cleavage of the Al–As bond by HBr in water for the Al(OH)2(H2O)-AsH2 cluster model of AlAs, extra explicit H2O: 3, etchant: 1 mol/L, preassociated, pathway: direct, no adduct by PBE0-D3(BJ)/SMD//B3LYP-D4 (remark: this method missed its lab check; the metal has fewer neighbors than in many solids, so may react far more easily than its film; the metal may hold too few waters; ωB97M-V's barriers on metals are below measured ones) -> Gibbs energy barrier at 25 °C (largest rise from the reactants or any minimum reached first) 34.4 kJ/mol, log10 of the Eyring rate per bond in s⁻¹ (25 °C, 1 mol/L of preassociated etchant) 6.8
the aqueous cleavage of the Si-N bond of Si(NH2)2(OH)-NHSiH3 (a cluster model of silicon nitride) by HF, 1 further explicit water, etchant at 1 mol/L, associative path by ωB97M-V/C-PCM//B3LYP-D4 (remark: this method missed its lab check; probably overstates the barrier, as another protonated group would leave first; ωB97M-V's Si-N barriers are far below those from measured etch rates) -> Gibbs energy barrier at 25 °C (largest rise from the reactants or any minimum reached first) 78.4 kJ/mol, log10 of the Eyring rate per bond in s⁻¹ (25 °C, 1 mol/L of etchant) -0.9
aqueous cleavage of the Si-Si bond of Si(OH)F-Si on an edge of a ten-atom silicon cage capped with H, as on a (100) face (a cluster model of silicon), by HF2⁻ with NH4⁺, associative mechanism, 3 additional explicit waters, preformed etchant complex at 1 mol/L by LC-ωPBE-D3(BJ)/SMD//B3LYP-D4 (remark: this method missed its lab check) -> Gibbs energy barrier at 25 °C (largest rise from the reactants or any minimum reached first) 66.5 kJ/mol, log10 of the Eyring rate per bond in s⁻¹ (25 °C, 1 mol/L of preassociated etchant) 1.1
NH3-assisted hydrolysis of the Si–N bond in the silicon nitride cluster model Si(OH)2F-NHSiH3 in aqueous solution, microsolvated by 3 extra waters, 1 mol/L etchant, associative route, not the most favorable path found by PBE0-D3(BJ)/SMD//B3LYP-D4 (remark: this method missed its lab check; a structure keeps a stray imaginary mode; ωB97M-V's Si-N barriers are far below those from measured etch rates) -> Gibbs energy barrier at 25 °C (largest rise from the reactants or any minimum reached first) 41.1 kJ/mol
the aqueous cleavage of the Si-N bond of Si(CH3)3-NHSiH3 (a cluster model of SiCN) by HO2⁻ (keeping its O-O bond), 3 further explicit waters, etchant at 1 mol/L, an alternative to the lowest path found, associative path by LC-ωPBE-D3(BJ)/SMD//B3LYP-D4 (remark: this method missed its lab check; ωB97M-V's Si-N barriers are far below those from measured etch rates) -> Gibbs energy barrier at 25 °C (largest rise from the reactants or any minimum reached first) 97.4 kJ/mol
wet chemical oxidation of the Ge-Si bond in SiGe (cluster model GeH(SiH3)2-SiH3) by aqueous H2SO5, 1 mol dm⁻³ preassociated etchant, 3 further water molecules treated explicitly, oxidation in one elementary step by ωB97M-V/C-PCM//B3LYP-D4 (remark: this method missed its lab check; probably too high, as this functional overestimates saddles with a long O-O bond; ωB97M-V's barriers for Ge and SiGe are far above those from measured etch rates) -> Gibbs energy barrier at 25 °C (largest rise from the reactants or any minimum reached first) 141.6 kJ/mol, log10 of the Eyring rate per bond in s⁻¹ (25 °C, 1 mol/L of preassociated etchant) -12.0
Ge–O rupture in Ge(GeH3)3–OGeH3 by HF2⁻ in aqueous medium (cluster model, native GeOx), microsolvated by 3 extra waters, 1 mol/L etchant, associative route by PBE0-D3(BJ)/SMD//B3LYP-D4 (remark: this method missed its lab check) -> Gibbs energy barrier at 25 °C (largest rise from the reactants or any minimum reached first) 72.3 kJ/mol, log10 of the Eyring rate per bond in s⁻¹ (25 °C, 1 mol/L of etchant) 0.1
aqueous cleavage of the Zn-O bond of Zn(OH)(H2O)2-OIn(OH)2(H2O) (a cluster model of an oxide of In, Ga, Zn or Sn, such as IGZO or ITO) by HF with H3O⁺, 3 additional explicit water molecules, 1 M pre-associated etchant, alternative to the lowest pathway found, incoming group binds to the metal first by ωB97M-V/SMD//B3LYP-D4 (remark: this method missed its lab check; the metal has fewer neighbors than in many solids, so may react far more easily than its film; the metal may hold too few waters; ωB97M-V's barriers on metals are below measured ones; forms with a further bridge, which can be much lower, were left out) -> Gibbs energy barrier at 25 °C (largest rise from the reactants or any minimum reached first) 41.3 kJ/mol
aqueous-phase scission of the zirconium–oxygen bond in Zr(OH)3-OZr(OH)3 (a molecular model for ZrO2) by the F⁻ ion, no further explicit waters, etchant at 1 mol/L, an alternative to the lowest path found, a path on which the metal first binds the new group by LC-ωPBE-D3(BJ)/SMD//B3LYP-D4 (remark: this method missed its lab check; the metal has fewer neighbors than in many solids, so may react far more easily than its film; the metal may hold too few waters; with so few waters the barrier may be far off; ωB97M-V's barriers on metals are below measured ones; forms with a further bridge, which can be much lower, were left out) -> Gibbs energy barrier at 25 °C (largest rise from the reactants or any minimum reached first) 94.5 kJ/mol
Si(SiH3)3-H + HF (Si-H cleavage in water, Si cluster model), no further explicit waters, etchant at 1 mol/L, direct path with no adduct by r2SCAN-D4/SMD//B3LYP-D4 (remark: this method missed its lab check) -> Gibbs energy barrier at 25 °C (largest rise from the reactants or any minimum reached first) 162.8 kJ/mol, log10 of the Eyring rate per bond in s⁻¹ (25 °C, 1 mol/L of etchant) -15.7
Ti–N bond breaking by HF(aq) aided by H3O⁺(aq) at an oxidized titanium nitride surface (cluster model: TiF3-NHTi(OH)3), 3 additional explicit water molecules, 1 M pre-associated etchant, alternative to the lowest pathway found, incoming group binds to the metal first by ωB97M-V/SMD//B3LYP-D4 (remark: this method missed its lab check; the metal has fewer neighbors than in many solids, so may react far more easily than its film; the metal may hold too few waters; ωB97M-V's barriers on metals are below measured ones; forms with a further bridge, which can be much lower, were left out) -> Gibbs energy barrier at 25 °C (largest rise from the reactants or any minimum reached first) 45.8 kJ/mol
acetic acid attack in water that cleaves the Ga–As bond of a Ga(OH)2(H2O)-AsH2 cluster used to model GaAs, 3 added explicit waters, c(etchant) = 1 mol/L, via initial addition of the new group to the metal by ωB97M-V/C-PCM//B3LYP-D4 (remark: this method missed its lab check; the metal has fewer neighbors than in many solids, so may react far more easily than its film; the metal may hold too few waters; ωB97M-V's barriers on metals are below measured ones) -> Gibbs energy barrier at 25 °C (largest rise from the reactants or any minimum reached first) 87.8 kJ/mol, log10 of the Eyring rate per bond in s⁻¹ (25 °C, 1 mol/L of etchant) -2.6
Ge-N bond-breaking reaction in wet etching of an oxidized germanium nitride surface (modeled as the cluster GeF3-NH2) by aqueous HF2⁻, microsolvated by 3 extra waters, 1 mol/L etchant, associative route, not the most favorable path found by r2SCAN-D4/SMD//B3LYP-D4 (remark: this method missed its lab check; rough, as a constrained structure stands in for a saddle) -> Gibbs energy barrier at 25 °C (largest rise from the reactants or any minimum reached first) 88.0 kJ/mol
Si–N bond cleavage by aqueous HF2⁻ in the silicon nitride cluster model Si(NH2)3-NH2, 1 explicit waters beyond the reactants, c(etchant) = 1 mol/L, associative by LC-ωPBE-D3(BJ)/SMD//B3LYP-D4 (remark: this method missed its lab check; with so few waters the barrier may be far off; ωB97M-V's Si-N barriers are far below those from measured etch rates) -> Gibbs energy barrier at 25 °C (largest rise from the reactants or any minimum reached first) 59.8 kJ/mol, log10 of the Eyring rate per bond in s⁻¹ (25 °C, 1 mol/L of etchant) 2.3
aqueous cleavage of the Si-As bond of SiF3-AsH2 (a cluster model of arsenic-doped silicon) by HF, microsolvated by 3 extra waters, 1 mol/L etchant, associative route by LC-ωPBE-D3(BJ)/SMD//B3LYP-D4 (remark: this method missed its lab check) -> Gibbs energy barrier at 25 °C (largest rise from the reactants or any minimum reached first) 43.4 kJ/mol, log10 of the Eyring rate per bond in s⁻¹ (25 °C, 1 mol/L of etchant) 5.2
cleavage of the Si–Si bond in the Si cluster model Si(SiH3)F2-SiH3 by aqueous OH⁻, 1 explicit waters beyond the reactants, c(etchant) = 1 mol/L, associative by ωB97M-V/C-PCM//B3LYP-D4 (remark: this method missed its lab check; with so few waters the barrier may be far off) -> Gibbs energy barrier at 25 °C (largest rise from the reactants or any minimum reached first) 32.6 kJ/mol, log10 of the Eyring rate per bond in s⁻¹ (25 °C, 1 mol/L of etchant) 7.1